{"compound": "bare GaAs(110)", "system": "etch step *Ga + *AsH2 + HCl(g) → *Ga-Cl + AsH3(g) (HCl turning AsH2 into AsH3; once the site has reacted with 2 HCl), 1.35 nm² cell", "method": "r²SCAN+rVV10", "remark": "charges from the smooth valence density", "Bader charge of the reacting As atom at the transition state [e]": 0.15, "Bader charge of the reacting Cl atom at the transition state [e]": -0.48, "Bader charge of the reacting H atom at the transition state [e]": 0.20}